Simulation summary

formula	symmetry	system	method	calculated band gap [eV]	lab value
PdPt3Ag4 intermetallic	C222, orthorhombic	-	r2SCAN meta-GGA	0.00	-
yttrium scandium sulfide YSc3S8	P1, triclinic	-	HSE06 hybrid DFT	2.48	-
AlInSSe2	Cc, monoclinic	-	DFT (PBEsol)	1.45	-
Sr4AsBiO	I4mm	-	DFT-LDA	1.02	-
IrPS	P213, cubic	-	HSE06 hybrid DFT	2.67	-
vanadium rhodium carbide V2RhC	P63/mmc, hexagonal	-	HSEsol+SOC	0.00	-
HgAlSCl	P3m1, trigonal	-	DD-RSH-CAM	2.38	-
chromium iridium nitride Cr3IrN	Pm-3m, cubic	-	r2SCAN+rVV10	0.00	-
Cd3MgS2Se2	P3m1	-	HSE06 hybrid DFT	2.06	-
2H-metallic silver	-	+0.75% shear strain between [11-20] and [0001]	DFT (PBEsol)	0.00	unstrained Ag (phase not stated): band gap 0 eV (a metal, no gap)
CaYIr2Ga intermetallic	Imm2, orthorhombic	+3% shear strain between [001] and [100]	HSE06 hybrid DFT	0.00	-
Sr2CaAg3 intermetallic	P4/mmm, tetragonal	-	revTPSS	0.00	-